With r2SCAN+rVV10 with HSE06 band edges, we obtain for a TaAs2(20-1) [C2/m] contact to FeF2(110) [P4_2/mnm] (remark: this method failed a lab check: a barrier's change between two metals on one substrate) an electron barrier of 2.25 eV and a hole barrier of 1.46 eV.